GGA-PBEsol predicts that In substituting for Pb in Ti6Pb2O [P-3m1] (1 in 6) has a substitution energy of -0.3 eV.

PET-OMAD-S (machine-learned potential) gives Al incorporated on the Mg sublattice in tetragonal Mg<sub>2</sub>Sc<sub>2</sub>Ir<sub>4</sub>B (magnesium scandium iridium boride) [#139] (substituted fraction x = 1/8) a substitution energy of -0.8 eV.

HSE06 predicts that S incorporated on the O sublattice (site 2 of 6) in orthorhombic MgScTaO<sub>5</sub> (magnesium scandium tantalum oxide) [#38] (substituted fraction x = 1/30) has a substitution energy of 4.7 eV.

GGA-PBEsol gives Ta substituting for Y (20-fold site) in YCuAl2 [C2/m] (1 in 9) a substitution energy of 2.7 eV.

HSE06 gives Al incorporated on the Cd sublattice (next to 4 Te) in orthorhombic ordered CdS<sub>0.25</sub>Te<sub>0.75</sub> [#25] (substituted fraction x = 1/16) (remark: doubtful: it includes the strain energy of another functional's geometry) a substitution energy of 0.9 eV.

r2SCAN+SOC predicts that Zn incorporated on the Au sublattice in rhombohedral Ca<sub>3</sub>Pd<sub>8</sub>Au intermetallic [#160] (substituted fraction x = 1/4) (remark: doubtful: it includes the strain energy of another functional's geometry) has a substitution energy of 0.0 eV.

HSE06 predicts that Ga substituting for Ge in SrCd2Ge2 [I4/mmm] (1 in 10) has a substitution energy of -0.4 eV.

r²SCAN predicts that Li incorporated on the Zn sublattice in trigonal FeZn<sub>2</sub>Al<sub>6</sub> intermetallic [#157] (substituted fraction x = 1/12) has a substitution energy of 0.3 eV.